Computed values

Be2TeSe (Cmmm), As on Se's site; r²SCAN+rVV10, against HSE06's band edges; deepest defect energy level (above the VBM or below the CBM, whichever is closer): 0.75 eV; acceptor level above the VBM: 0.75 eV; classical carrier capture barrier ΔE$_b$: 4.01 eV; acceptor PL peak energy: 2.07 eV
yttrium zirconium oxide (Y$_2$Zr$_5$O$_{13}$) (#146), O monovacancy; r²SCAN, against HSE06's band edges; deepest defect energy level (above the VBM or below the CBM, whichever is closer): 1.22 eV
CuHgZnAlTe$_4$ (#82), H interstitial defect; r²SCAN+rVV10, against HSE06's band edges; deepest defect energy level (above the VBM or below the CBM, whichever is closer): 0.74 eV; depth of the donor charge transition level from the CBM: 0.75 eV; acceptor level above the VBM: 0.74 eV; E$_f$(H_i⁺, E$_F$ = E$_{VBM}$): 1.16 eV
Be$_5$Sb$_2$Te$_4$ (#20), H interstitial defect; r²SCAN+rVV10, against HSE06's band edges; deepest defect energy level (above the VBM or below the CBM, whichever is closer): 0.88 eV; depth of the donor charge transition level from the CBM: 1.15 eV; acceptor level above the VBM: 0.88 eV; E$_f$(H_i⁺, E$_F$ = E$_{VBM}$): 0.95 eV
CdSiTe$_3$ (#136), Cd monovacancy; r²SCAN+rVV10, against HSE06's band edges; deepest defect energy level (above the VBM or below the CBM, whichever is closer): 0.75 eV
indium aluminum arsenide (In$_2$AlAs$_3$) (#20), H interstitial defect; r²SCAN+rVV10, against HSE06's band edges; deepest defect energy level (above the VBM or below the CBM, whichever is closer): 0.38 eV; depth of the donor charge transition level from the CBM: 0.38 eV; acceptor level above the VBM: 0.83 eV; E$_f$(H_i⁺, E$_F$ = E$_{VBM}$): 1.11 eV
potassium bismuth oxide (K$_3$BiO) (#11), H interstitial defect; r²SCAN+rVV10, against HSE06's band edges; deepest defect energy level (above the VBM or below the CBM, whichever is closer): 0.42 eV; depth of the donor charge transition level from the CBM: 0.85 eV; acceptor level above the VBM: 0.42 eV; E$_f$(H_i⁺, E$_F$ = E$_{VBM}$): 0.58 eV
N2O (Pnma), C on N's site; r²SCAN+rVV10, against HSE06's band edges; deepest defect energy level (above the VBM or below the CBM, whichever is closer): 3.55 eV; depth of the donor charge transition level from the CBM: 7.63 eV; acceptor level above the VBM: 4.12 eV; classical carrier capture barrier ΔE$_b$: 13.86 eV; acceptor PL peak energy: 3.85 eV
potassium yttrium tin sulfide (K$_2$Y$_4$Sn$_2$S$_{11}$) (#130), substitutional P impurity at the S site; r²SCAN+rVV10, against HSE06's band edges; deepest defect energy level (above the VBM or below the CBM, whichever is closer): 1.06 eV; depth of the donor charge transition level from the CBM: 1.32 eV; dopant acceptor level above the VBM: 1.66 eV
TlYTeSe (P21/m), interstitial H; r²SCAN+rVV10, against HSE06's band edges; deepest defect energy level (above the VBM or below the CBM, whichever is closer): 0.40 eV; depth of the donor charge transition level from the CBM: 1.33 eV; acceptor level above the VBM: 0.40 eV; E$_f$(H_i⁺, E$_F$ = E$_{VBM}$): 1.47 eV
lithium platinum rhodium oxide (LiPtRhO$_4$) (#91), substitutional N impurity at the O site; r²SCAN, against HSE06's band edges; deepest defect energy level (above the VBM or below the CBM, whichever is closer): 1.51 eV; dopant acceptor level above the VBM: 1.51 eV
AgCdBeAlS$_4$ (#7), substitutional Pd impurity at the Ag site; r²SCAN+rVV10, against HSE06's band edges; deepest defect energy level (above the VBM or below the CBM, whichever is closer): 1.41 eV; depth of the donor charge transition level from the CBM: 2.50 eV; acceptor level above the VBM: 1.96 eV; classical carrier capture barrier ΔE$_b$: 1.63 eV; acceptor PL peak energy: 1.58 eV
antiperovskite Sr3SnO (Pm-3m), interstitial H; r²SCAN+rVV10, against HSE06's band edges; deepest defect energy level (above the VBM or below the CBM, whichever is closer): 0.04 eV; depth of the donor charge transition level from the CBM: 0.12 eV; acceptor level above the VBM: 0.04 eV; E$_f$(H_i⁺, E$_F$ = E$_{VBM}$): 1.20 eV
ZnGaPS (Pmm2), Cu on Zn's site; r²SCAN, against HSE06's band edges; deepest defect energy level (above the VBM or below the CBM, whichever is closer): 0.70 eV; Cu acceptor level above the valence band maximum: 0.70 eV
K3Na2In4I9 (Immm), interstitial H; r²SCAN+rVV10, against HSE06's band edges; deepest defect energy level (above the VBM or below the CBM, whichever is closer): 0.87 eV; depth of the donor charge transition level from the CBM: 0.87 eV; E$_f$(H_i⁺, E$_F$ = E$_{VBM}$): 0.86 eV
copper gallium aluminum oxide (Cu$_7$GaAl$_6$O$_{14}$) (#12), substitutional N impurity at the O site; r²SCAN, against HSE06's band edges; deepest defect energy level (above the VBM or below the CBM, whichever is closer): 0.60 eV; acceptor level above the VBM: 0.60 eV; classical carrier capture barrier ΔE$_b$: 7.73 eV; acceptor PL peak energy: 2.48 eV